{"formula": "am-InGaZnO4", "case": "Ga atom (bonded to 4 O; 3.92 Å from the defect) at an O vacancy holding two H (charge 0; as two H on metals; the missing O was bonded to 2 Ga and 1 Zn; nearest metals Ga at 1.9 Å, Zn at 2.1 Å, Ga at 2.5 Å, Ga at 3.1 Å and Zn at 3.4 Å)", "xc": "r2SCAN", "remark": "such values missed their lab check; a learned potential made the glass", "gallium-71 quadrupolar coupling C_Q [MHz]": -10.1, "EFG tensor asymmetry": 0.18}